Computed values

HSE06 ΔSCF on r2SCAN+rVV10 geometries run on bare monoclinic ZrO2(-111), surface Zr atom (bonded to 6 O and H; 0.9 Å below the adsorbate-free surface's top heavy atom) beside reacted B2H6 (rearranged), coverage 0.75 per nm² (remark: its lab check passed, but had no case like this; other products may be lower; less sure for a transition metal in a compound) finished: core-level Zr 3d5/2 binding-energy shift (relative to the substrate's own line) = 0.04 eV